Within GAM, hexagonal Mg-Pt-Zn-Ga compound Mg₃Pt₂ZnGa₃ (space group #189) is found to have a formation energy of -0.41 eV per atom.

tetragonal YAg₃P (yttrium silver phosphide) (space group #99) was studied in rSCAN, where its formation energy equals -0.42 eV per atom.

tetragonal La₂PSb (space group #123) was studied in MACE-MPA-0 (machine-learned potential), where its formation energy equals -1.34 eV per atom.

Within PET-OMat-S (machine-learned potential), AgInZrSe3 (space group P21/m) is found to have a formation energy of -0.78 eV per atom.

Within TM, orthorhombic Mn-Pt compound Mn₅Pt (space group #65) (remark: doubtful: it includes the strain energy of another functional's geometry) is found to have a formation energy of 0.03 eV per atom.

Ta2IrCo5 (space group Amm2) was studied in HSE06 hybrid DFT, where its formation energy equals 0.09 eV per atom.

V3Mo2Ru (space group P4/mmm) was studied in optB88-vdW, where its formation energy equals -0.21 eV per atom.

Within SOGGA11, triclinic In₂AlGa₃N₆ (indium aluminum gallium nitride) (space group #1) is found to have a formation energy of -0.26 eV per atom.

Within HSE06 hybrid DFT, GeSiC (space group Cm) is found to have a formation energy of 0.40 eV per atom.

Within DFT-LDA, trigonal LaAg₂InO₄ (lanthanum silver indium oxide) (space group #164) (remark: doubtful: it includes the strain energy of another functional's geometry) is found to have a formation energy of -1.72 eV per atom.

orthorhombic SnSSe (space group #24) was studied in DFT (PBEsol), where its formation energy equals -0.29 eV per atom.

cubic Sc₃InO (scandium indium oxide) (space group #221) was studied in HSE06 hybrid DFT (remark: doubtful: it includes the strain energy of another functional's geometry), where its formation energy equals -1.52 eV per atom.